Calculated properties

Compound & Symmetry & Method & Result & observed \\
\hline
aluminum monoselenide & P-6m2, No. 187 & HSE06 & electronic permittivity 5.89; refractive index 2.43; birefringence 0.314; reflectance below the gap 0.173; electronic polarisability 7.39 Å³ per formula unit & - \\
Cu(NH3)2Br & C2/c, No. 15 & HSE06 & electronic permittivity 3.05; refractive index 1.75; birefringence 0.171; reflectance below the gap 0.074; electronic polarisability 10.5 Å³ per formula unit & - \\
lithium tantalate & Pnma, No. 62 & HSE06 & electronic permittivity 4.28; refractive index 2.07; birefringence 0.404; reflectance below the gap 0.121; electronic polarisability 6.32 Å³ per formula unit & LiTaO3 (R3c): electronic permittivity 4.497 (single crystal, in the basal plane, 300 K, polarized infrared reflectivity), refractive index 2.18, size of the birefringence 0.002 (stoichiometric, negative sign) \\
antifluorite Li2Te & Fm-3m & HSE06 & electronic permittivity 4.62; refractive index 2.15; birefringence 0.000; reflectance below the gap 0.133; electronic polarisability 9.01 Å³ per formula unit & - \\
CuGeIrS4 & Imma, No. 74 & HSE06 & electronic permittivity 9.44; refractive index 3.07; birefringence 0.147; reflectance below the gap 0.259; electronic polarisability 21.4 Å³ per formula unit & - \\
N2TeS2 & C2/m, No. 12 & r2SCAN and r2SCAN+rVV10 & electronic permittivity 8.60; refractive index 2.93; birefringence 1.659; reflectance below the gap 0.241; electronic polarisability 20.1 Å³ per formula unit; highest polar longitudinal frequency 308 cm-1 & - \\
orthorhombic perovskite sodium magnesium fluoride & - & HSE06 & electronic permittivity 1.87; refractive index 1.37; birefringence 0.001; reflectance below the gap 0.024; electronic polarisability 2.98 Å³ per formula unit & refractive index 1.364 (orthorhombic perovskite (neighborite), at 589 nm), size of the birefringence 0.003 (neighborite, at 589 nm) \\
SrAg2TeSe & P3m1, No. 156 & r2SCAN and r2SCAN+rVV10 & electronic permittivity 7.57; ionic permittivity 5.98; refractive index 2.75; birefringence 0.014; reflectance below the gap 0.218; electronic polarisability 21.8 Å³ per formula unit & - \\
MgAl2TiO6 (magnesium aluminum titanium oxide) & R3, No. 146 & HSE06 & electronic permittivity 3.70; refractive index 1.92; birefringence 0.062; reflectance below the gap 0.100; electronic polarisability 10.5 Å³ per formula unit & - \\
P & P-3m1 & r2SCAN and r2SCAN+rVV10 & electronic permittivity 8.85; ionic permittivity 0.00; refractive index 2.97; birefringence 0.979; reflectance below the gap 0.247; electronic polarisability 3.72 Å³ per formula unit & P (black phosphorus, Cmce): size of the birefringence 0.245 (at 520 nm); P (white, I-43m): refractive index 2.093 (at 657 nm) \\
ammonium tetrafluoroaluminate & P4_2/mbc, No. 135 & HSE06 & electronic permittivity 2.03; refractive index 1.42; birefringence 0.015; reflectance below the gap 0.031; electronic polarisability 4.84 Å³ per formula unit & NH4AlF4 (phase not stated): refractive index 1.4 (at 589 nm) \\
AgGaP2Se6 & P-31c, No. 163 & r2SCAN and r2SCAN+rVV10 & electronic permittivity 8.52; ionic permittivity 6.00; refractive index 2.92; birefringence 0.787; reflectance below the gap 0.240; electronic polarisability 40.2 Å³ per formula unit & - \\
CaGa2S4 & Fddd & r²SCAN & electronic permittivity 5.19; ionic permittivity 5.11; refractive index 2.28; birefringence 0.234; reflectance below the gap 0.152; electronic polarisability 21.5 Å³ per formula unit & - \\
Sr3ScCrO6 (strontium scandium chromium oxide) & R-3c, No. 167 & HSE06 & electronic permittivity 3.84; refractive index 1.96; birefringence 0.134; reflectance below the gap 0.105; electronic polarisability 17.2 Å³ per formula unit & - \\
KLaP2S6 & P2_1/c, No. 14 & HSE06 & electronic permittivity 4.51; refractive index 2.12; birefringence 0.183; reflectance below the gap 0.130; electronic polarisability 31.9 Å³ per formula unit & - \\
CsC2N5 & C2/c & HSE06 & electronic permittivity 2.45; refractive index 1.57; birefringence 0.297; reflectance below the gap 0.049; electronic polarisability 10.8 Å³ per formula unit & - \\